4H-silicon carbide, Al_Si–Al_Si center, on the quasi-cubic site of Si and the quasi-cubic site of Si, net spin 2 μB at charge 0 and 1 μB at charge -1, in a metastable form at charge -1
functional: DD-r2SCAN
remark: the spin is unsure; such values missed their lab check
emission width at 0 K (electron capture at charge 0): 0.28 eV

corundum (aluminum oxide), Pt_i center, net spin 0 μB at charge +4 and 1 μB at charge +3
functional: DD-r2SCAN
remark: the same atoms are lower as another defect; an unsure charge correction; such values missed their lab check
emission width at 0 K (electron capture at charge +4): 0.92 eV
emission width at 0 K (hole capture at charge +3): 0.84 eV

diamond cubic silicon (Fd-3m), Sn_Si–Se_Si center, net spin 0 μB at charge +2 and 1 μB at charge +1
functional: DFT (r2SCAN)
remark: such values missed their lab check
emission width at 0 K (electron capture at charge +2): 0.06 eV
emission width at 0 K (hole capture at charge +1): 0.07 eV

wurtzite AlN (P63mc), Tc on Al's site, net spin 2 μB at charge +2 and 1 μB at charge +1
functional: DD-r2SCAN
remark: such values missed their lab check
emission width at 0 K (electron capture at charge +2): 0.49 eV
emission width at 0 K (hole capture at charge +1): 0.50 eV

monoclinic HfO2 (P21/c), In on Hf's site next to interstitial H, net spin 1 μB at charge -1 and 0 μB at charge -2, in a metastable form at charge -2
functional: HISS
remark: one charge is never the lowest (negative U); a lower electronic state was found; the pair isn't bound at some charges; the host also self-traps holes; such values missed their lab check
emission width at 0 K (hole capture at charge -2): 0.50 eV

ordered Hf0.5Zr0.5O2 (Pc), Va_O–Va_O center, on the O site with 2 Hf + 1 Zr neighbours at a mean 2.11 Å and the O site with 2 Hf + 2 Zr neighbours at a mean 2.19 Å, net spin 1 μB at charge +3 and 0 μB at charge +2, in a metastable form at charge +3
functional: HISS
remark: one charge is never the lowest (negative U); the pair isn't bound at some charges; the host also self-traps holes; such values missed their lab check
emission width at 0 K (hole capture at charge +2): 0.51 eV

rutile TiO2 (P42/mnm), Mn on Ti's site, net spin 3 μB at charge 0 and 4 μB at charge -1
functional: DD-r2SCAN
remark: depends on the cell's size; such values missed their lab check
emission width at 0 K (electron capture at charge 0): 0.48 eV

α-gallium(III) nitride, Mn_Ga–Ge_Ga center, net spin 3 μB at charge +2 and 4 μB at charge +1
functional: DFT (r2SCAN)
remark: the pair isn't bound at some charges; such values missed their lab check
emission width at 0 K (electron capture at charge +2): 0.46 eV

β-silicon nitride, Si_N–Mg_Si center, on the N site with 3 Si neighbours at a mean 1.74 Å, net spin 1 μB at charge -2 and 0 μB at charge -3
functional: hybrid DFT (HSE06)
remark: the pair isn't bound at some charges; such values missed their lab check
emission width at 0 K (hole capture at charge -3): 0.57 eV

m-zirconium dioxide, N_O center, on the O site with 3 Zr neighbours at a mean 2.09 Å, net spin 1 μB at charge +2 and 0 μB at charge +1, in a metastable form at charge +1
functional: DD-r2SCAN
remark: it has rearranged away from the named sites; one charge is never the lowest (negative U); the host also self-traps holes; such values missed their lab check
emission width at 0 K (hole capture at charge +1): 0.59 eV

tetragonal STO, Ag_Ti center, net spin 1 μB at charge -2 and 0 μB at charge -3
functional: hybrid DFT (HSE06)
remark: depends on the cell's size; may include a distortion of the host itself; such values missed their lab check
emission width at 0 K (hole capture at charge -3): 0.49 eV

MgO (Fm-3m), Sc on Mg's site, net spin 0 μB at charge +1 and 1 μB at charge 0
functional: DD-r2SCAN
remark: such values missed their lab check
emission width at 0 K (hole capture at charge 0): 0.77 eV

wurtzite ZnO (P63mc), Co on Zn's site, net spin 4 μB at charge +1 and 3 μB at charge 0
functional: HISS
remark: such values missed their lab check
emission width at 0 K (electron capture at charge +1): 0.60 eV

cubic indium(III) phosphide (F-43m), Re_In center, net spin 1 μB at charge +1 and 0 μB at charge 0
functional: hybrid DFT (HSE06)
remark: such values missed their lab check
emission width at 0 K (electron capture at charge +1): 0.12 eV
emission width at 0 K (hole capture at charge 0): 0.12 eV

cassiterite (stannic oxide), Ni_Sn center, net spin 3 μB at charge -1 and 2 μB at charge -2
functional: hybrid DFT (HSE06)
remark: the spin is unsure; such values missed their lab check
emission width at 0 K (hole capture at charge -2): 0.51 eV

cubic gallium(III) arsenide, Pd_Ga center, net spin 2 μB at charge -1 and 1 μB at charge -2
functional: DFT (r2SCAN)
remark: the spin is unsure; such values missed their lab check
emission width at 0 K (hole capture at charge -2): 0.11 eV

bixbyite In2O3 (Ia-3), F on O's site next to a vacancy of In, on the In site with 6 O neighbours at a mean 2.19 Å, net spin 2 μB at charge +2 and 1 μB at charge +1
functional: hybrid DFT (HSE06)
remark: the same atoms are lower as another defect; such values missed their lab check
emission width at 0 K (electron capture at charge +2): 0.47 eV

low quartz (silicon dioxide), Ge_Si–B_Si center, net spin 1 μB at charge 0 and 0 μB at charge -1
functional: hybrid DFT (HSE06)
remark: such values missed their lab check
emission width at 0 K (electron capture at charge 0): 0.61 eV
emission width at 0 K (hole capture at charge -1): 0.49 eV

c-BN, Cu substitutional on B, N↑ − N↓ equivalent to 3 μB at q = +1 and 2 μB at q = 0
functional: DD-r2SCAN
remark: such values missed their lab check
emission width at 0 K (electron capture at charge +1): 0.48 eV
emission width at 0 K (hole capture at charge 0): 0.46 eV

rhombohedral LaAlO3 (R-3c), Co on Al's site, net spin 1 μB at charge +1 and 0 μB at charge 0
functional: HISS
remark: such values missed their lab check
emission width at 0 K (electron capture at charge +1): 0.55 eV

sphalerite (zinc sulphide), Ge_Zn center, net spin 0 μB at charge +2 and 1 μB at charge +1
functional: hybrid DFT (HSE06)
remark: such values missed their lab check
emission width at 0 K (electron capture at charge +2): 0.39 eV
emission width at 0 K (hole capture at charge +1): 0.36 eV

cubic diamond (carbon), H_i–Ge_C center, net spin 1 μB at charge 0 and 0 μB at charge -1, in a metastable form at charge 0
functional: hybrid DFT (HSE06)
remark: the pair isn't bound at some charges; such values missed their lab check
emission width at 0 K (electron capture at charge 0): 0.27 eV
emission width at 0 K (hole capture at charge -1): 0.24 eV

zinc telluride (ZnTe) (F-43m), Sn_Zn center, net spin 0 μB at charge +2 and 1 μB at charge +1
functional: HISS
remark: such values missed their lab check
emission width at 0 K (electron capture at charge +2): 0.19 eV
emission width at 0 K (hole capture at charge +1): 0.17 eV